First-principles data

NaNbO3 (space group R3c), electrons; r2SCAN + SOC; Seebeck coefficient S at T = 300 K and doping concentration 1e+18 cm⁻³: -612 μV K⁻¹; Seebeck coefficient S at T = 300 K and doping concentration 1e+19 cm⁻³: -416 μV K⁻¹; Seebeck coefficient S at T = 300 K and doping concentration 1e+20 cm⁻³: -231 μV K⁻¹; Seebeck coefficient S at T = 300 K and doping concentration 1e+21 cm⁻³: -114 μV K⁻¹
Cd2Sn2As3P (space group C2), electrons; HSE06 + SOC; Seebeck coefficient S at T = 300 K and doping concentration 1e+18 cm⁻³: -122 μV K⁻¹; Seebeck coefficient S at T = 300 K and doping concentration 1e+19 cm⁻³: -39 μV K⁻¹
AuCdSb (space group F-43m), free holes; HSE06 + SOC; Seebeck coefficient S at T = 300 K and doping concentration 1e+18 cm⁻³: 4 μV K⁻¹; Seebeck coefficient S at T = 300 K and doping concentration 1e+19 cm⁻³: 4 μV K⁻¹; Seebeck coefficient S at T = 300 K and doping concentration 1e+20 cm⁻³: 4 μV K⁻¹; Seebeck coefficient S at T = 300 K and doping concentration 1e+21 cm⁻³: 3 μV K⁻¹
YBiV2O8 (space group I-4m2), electrons; HSE06 + SOC; Seebeck coefficient S at T = 300 K and doping concentration 1e+18 cm⁻³: -666 μV K⁻¹; Seebeck coefficient S at T = 300 K and doping concentration 1e+19 cm⁻³: -468 μV K⁻¹; Seebeck coefficient S at T = 300 K and doping concentration 1e+20 cm⁻³: -271 μV K⁻¹; Seebeck coefficient S at T = 300 K and doping concentration 1e+21 cm⁻³: -93 μV K⁻¹
tantalum tetratelluride (TaTe4) (space group P4/mcc), electron transport; HSE06 + SOC; Seebeck coefficient S at T = 300 K and doping concentration 1e+18 cm⁻³: -4 μV K⁻¹; Seebeck coefficient S at T = 300 K and doping concentration 1e+19 cm⁻³: -4 μV K⁻¹; Seebeck coefficient S at T = 300 K and doping concentration 1e+20 cm⁻³: -4 μV K⁻¹; Seebeck coefficient S at T = 300 K and doping concentration 1e+21 cm⁻³: -5 μV K⁻¹
W3Te2Se4 (space group P-6m2), free holes; HSE06 + SOC; Seebeck coefficient S at T = 300 K and doping concentration 1e+18 cm⁻³: 434 μV K⁻¹; Seebeck coefficient S at T = 300 K and doping concentration 1e+19 cm⁻³: 236 μV K⁻¹; Seebeck coefficient S at T = 300 K and doping concentration 1e+20 cm⁻³: 58 μV K⁻¹; Seebeck coefficient S at T = 300 K and doping concentration 1e+21 cm⁻³: 34 μV K⁻¹
silver hexafluorogermanate (Ag2GeF6) (space group P2_1/c), free holes; r2SCAN + SOC (remark: The holes are so heavy that they may hop rather than move in bands, which the calculation assumes); Seebeck coefficient S at T = 300 K and doping concentration 1e+18 cm⁻³: 820 μV K⁻¹; Seebeck coefficient S at T = 300 K and doping concentration 1e+19 cm⁻³: 621 μV K⁻¹; Seebeck coefficient S at T = 300 K and doping concentration 1e+20 cm⁻³: 423 μV K⁻¹; Seebeck coefficient S at T = 300 K and doping concentration 1e+21 cm⁻³: 226 μV K⁻¹
Tl2SiSe3 (space group P-1), free holes; HSE06 + SOC; Seebeck coefficient S at T = 300 K and doping concentration 1e+18 cm⁻³: 537 μV K⁻¹; Seebeck coefficient S at T = 300 K and doping concentration 1e+19 cm⁻³: 341 μV K⁻¹; Seebeck coefficient S at T = 300 K and doping concentration 1e+20 cm⁻³: 160 μV K⁻¹; Seebeck coefficient S at T = 300 K and doping concentration 1e+21 cm⁻³: 50 μV K⁻¹
SbAsS3 (space group Pnma), electron transport; r2SCAN + SOC; Seebeck coefficient S at T = 300 K and doping concentration 1e+18 cm⁻³: -486 μV K⁻¹; Seebeck coefficient S at T = 300 K and doping concentration 1e+19 cm⁻³: -302 μV K⁻¹; Seebeck coefficient S at T = 300 K and doping concentration 1e+20 cm⁻³: -154 μV K⁻¹; Seebeck coefficient S at T = 300 K and doping concentration 1e+21 cm⁻³: -55 μV K⁻¹
K3PtH5 (space group P4/mbm), electrons; HSE06 + SOC; Seebeck coefficient S at T = 300 K and doping concentration 1e+18 cm⁻³: -641 μV K⁻¹; Seebeck coefficient S at T = 300 K and doping concentration 1e+19 cm⁻³: -443 μV K⁻¹; Seebeck coefficient S at T = 300 K and doping concentration 1e+20 cm⁻³: -250 μV K⁻¹; Seebeck coefficient S at T = 300 K and doping concentration 1e+21 cm⁻³: -78 μV K⁻¹
BaLa2O4 (space group Fd-3m), free holes; HSE06 + SOC; Seebeck coefficient S at T = 300 K and doping concentration 1e+18 cm⁻³: 680 μV K⁻¹; Seebeck coefficient S at T = 300 K and doping concentration 1e+19 cm⁻³: 483 μV K⁻¹; Seebeck coefficient S at T = 300 K and doping concentration 1e+20 cm⁻³: 296 μV K⁻¹; Seebeck coefficient S at T = 300 K and doping concentration 1e+21 cm⁻³: 142 μV K⁻¹
alumina (Al2O3) (space group Pna2_1), electron transport; r2SCAN + SOC; Seebeck coefficient S at T = 300 K and doping concentration 1e+18 cm⁻³: -373 μV K⁻¹; Seebeck coefficient S at T = 300 K and doping concentration 1e+19 cm⁻³: -185 μV K⁻¹; Seebeck coefficient S at T = 300 K and doping concentration 1e+20 cm⁻³: -55 μV K⁻¹
Cs2NaErF6 (space group Fm-3m), electron transport; hybrid DFT (HSE06); Seebeck coefficient S at T = 300 K and doping concentration 1e+18 cm⁻³: -390 μV K⁻¹; Seebeck coefficient S at T = 300 K and doping concentration 1e+19 cm⁻³: -201 μV K⁻¹; Seebeck coefficient S at T = 300 K and doping concentration 1e+20 cm⁻³: -62 μV K⁻¹
Ag3(SeO4)F (space group P-43m), holes; r2SCAN + SOC (remark: The undoped crystal's own electrons and holes change the coefficient by 10 μV/K or more up to 10¹⁸ per cm³ at 600 K and up to 10²⁰ at 900 K, and the second set's often at heavier doping and lower temperature too. Those values, of which some even have their sign reversed, hang on the gap, and on giving electrons and holes the same relaxation time. r2SCAN usually makes a gap too narrow. HSE06 gives these bands a gap of 1.97 eV); Seebeck coefficient S at T = 300 K and doping concentration 1e+18 cm⁻³: 672 μV K⁻¹; Seebeck coefficient S at T = 300 K and doping concentration 1e+19 cm⁻³: 475 μV K⁻¹; Seebeck coefficient S at T = 300 K and doping concentration 1e+20 cm⁻³: 281 μV K⁻¹; Seebeck coefficient S at T = 300 K and doping concentration 1e+21 cm⁻³: 122 μV K⁻¹
Sr3Ta6Si4O26 (space group P-62m), free holes; r2SCAN + SOC (remark: The holes are so heavy that they may hop rather than move in bands, which the calculation assumes); Seebeck coefficient S at T = 300 K and doping concentration 1e+18 cm⁻³: 790 μV K⁻¹; Seebeck coefficient S at T = 300 K and doping concentration 1e+19 cm⁻³: 592 μV K⁻¹; Seebeck coefficient S at T = 300 K and doping concentration 1e+20 cm⁻³: 393 μV K⁻¹; Seebeck coefficient S at T = 300 K and doping concentration 1e+21 cm⁻³: 188 μV K⁻¹
magnesium orthovanadate (Mg3V2O8) (space group Cmce), free holes; r2SCAN + SOC; Seebeck coefficient S at T = 300 K and doping concentration 1e+18 cm⁻³: 668 μV K⁻¹; Seebeck coefficient S at T = 300 K and doping concentration 1e+19 cm⁻³: 470 μV K⁻¹; Seebeck coefficient S at T = 300 K and doping concentration 1e+20 cm⁻³: 276 μV K⁻¹; Seebeck coefficient S at T = 300 K and doping concentration 1e+21 cm⁻³: 107 μV K⁻¹
SrAg2GeSeS3 (space group P1), electron transport; HSE06 + SOC; Seebeck coefficient S at T = 300 K and doping concentration 1e+18 cm⁻³: -320 μV K⁻¹; Seebeck coefficient S at T = 300 K and doping concentration 1e+19 cm⁻³: -141 μV K⁻¹; Seebeck coefficient S at T = 300 K and doping concentration 1e+20 cm⁻³: -57 μV K⁻¹
RbNaMgP2O7 (space group Cmc2_1), electron transport; r2SCAN + SOC; Seebeck coefficient S at T = 300 K and doping concentration 1e+18 cm⁻³: -419 μV K⁻¹; Seebeck coefficient S at T = 300 K and doping concentration 1e+19 cm⁻³: -227 μV K⁻¹; Seebeck coefficient S at T = 300 K and doping concentration 1e+20 cm⁻³: -75 μV K⁻¹
ordered In0.25Al0.75P (space group P-43m), free holes; HSE06 + SOC; Seebeck coefficient S at T = 300 K and doping concentration 1e+18 cm⁻³: 584 μV K⁻¹; Seebeck coefficient S at T = 300 K and doping concentration 1e+19 cm⁻³: 388 μV K⁻¹; Seebeck coefficient S at T = 300 K and doping concentration 1e+20 cm⁻³: 204 μV K⁻¹; Seebeck coefficient S at T = 300 K and doping concentration 1e+21 cm⁻³: 65 μV K⁻¹
Cs2Li3I5 (space group C2/m), holes; r2SCAN + SOC; Seebeck coefficient S at T = 300 K and doping concentration 1e+18 cm⁻³: 518 μV K⁻¹; Seebeck coefficient S at T = 300 K and doping concentration 1e+19 cm⁻³: 323 μV K⁻¹; Seebeck coefficient S at T = 300 K and doping concentration 1e+20 cm⁻³: 149 μV K⁻¹; Seebeck coefficient S at T = 300 K and doping concentration 1e+21 cm⁻³: 42 μV K⁻¹
Sr2WN3 (space group P-1), free holes; HSE06 + SOC; Seebeck coefficient S at T = 300 K and doping concentration 1e+18 cm⁻³: 716 μV K⁻¹; Seebeck coefficient S at T = 300 K and doping concentration 1e+19 cm⁻³: 517 μV K⁻¹; Seebeck coefficient S at T = 300 K and doping concentration 1e+20 cm⁻³: 320 μV K⁻¹; Seebeck coefficient S at T = 300 K and doping concentration 1e+21 cm⁻³: 129 μV K⁻¹
Mg3CrN4 (space group Pmn2_1), free holes; HSE06 + SOC; Seebeck coefficient S at T = 300 K and doping concentration 1e+18 cm⁻³: 638 μV K⁻¹; Seebeck coefficient S at T = 300 K and doping concentration 1e+19 cm⁻³: 442 μV K⁻¹; Seebeck coefficient S at T = 300 K and doping concentration 1e+20 cm⁻³: 256 μV K⁻¹; Seebeck coefficient S at T = 300 K and doping concentration 1e+21 cm⁻³: 110 μV K⁻¹
Ge2TeSe (space group Pmc21), holes; HSE06 + SOC; Seebeck coefficient S at T = 300 K and doping concentration 1e+18 cm⁻³: 457 μV K⁻¹; Seebeck coefficient S at T = 300 K and doping concentration 1e+19 cm⁻³: 273 μV K⁻¹; Seebeck coefficient S at T = 300 K and doping concentration 1e+20 cm⁻³: 133 μV K⁻¹; Seebeck coefficient S at T = 300 K and doping concentration 1e+21 cm⁻³: 41 μV K⁻¹
Sr3Sn2O7 (space group I4/mmm), electron transport; HSE06 + SOC; Seebeck coefficient S at T = 300 K and doping concentration 1e+18 cm⁻³: -356 μV K⁻¹; Seebeck coefficient S at T = 300 K and doping concentration 1e+19 cm⁻³: -171 μV K⁻¹; Seebeck coefficient S at T = 300 K and doping concentration 1e+20 cm⁻³: -49 μV K⁻¹